r2SCAN+rVV10 run on Ge6H22N2O6P2 (space group #14) (remark: doubtful: it includes the strain energy of another functional's geometry) finished: ΔH_f = -0.53 eV atom⁻¹
SCAN run on Ta5Al (space group #65) (remark: doubtful: it includes the strain energy of another functional's geometry) finished: ΔH_f = -0.08 eV atom⁻¹
rev-vdW-DF2 run on Al4N2PSb (space group #160) finished: ΔH_f = -0.64 eV atom⁻¹
GGA-PBEsol run on Ba6SSe3Te2 (space group #12) finished: ΔH_f = -1.95 eV atom⁻¹
optB88-vdW run on Ta4VMn5 (space group #123) (remark: doubtful: it includes the strain energy of another functional's geometry) finished: ΔH_f = -0.26 eV atom⁻¹
r2SCAN+D3(BJ) run on ZrPt2S6 (space group #12) finished: ΔH_f = -0.91 eV atom⁻¹
PET-OMat-S (machine-learned potential) run on LaGd3Cd12 (space group P-6m2) finished: ΔH_f = -0.30 eV atom⁻¹
GGA-PBEsol run on Mn5Rh (space group #38) finished: ΔH_f = -0.05 eV atom⁻¹
GGA-PBEsol run on BaLaNiBiO6 (space group #8) finished: ΔH_f = -2.02 eV atom⁻¹
BEEF-vdW run on Sn2AsP (space group Amm2) (remark: doubtful: it includes the strain energy of another functional's geometry) finished: ΔH_f = 0.00 eV atom⁻¹
GGA-PBEsol run on BaY2N2 (space group #139) finished: ΔH_f = -1.16 eV atom⁻¹
WC run on In4AlP4Sb (space group #44) finished: ΔH_f = -0.21 eV atom⁻¹
LDA run on ScCu2Zn (space group #221) (remark: doubtful: it includes the strain energy of another functional's geometry) finished: ΔH_f = -0.19 eV atom⁻¹
PET-OMat-S (machine-learned potential) run on MnPtNiGa (space group #216) finished: ΔH_f = -0.39 eV atom⁻¹
HSE run on Mg8Pt4Pd2ZnCu (space group #10) finished: ΔH_f = -0.75 eV atom⁻¹
MACE-MPA-0 (machine-learned potential) run on Ti5Pt3 (space group #123) (remark: doubtful: it relaxed to a cell whose proportions differ from the given one's by over 8%) finished: ΔH_f = -0.75 eV atom⁻¹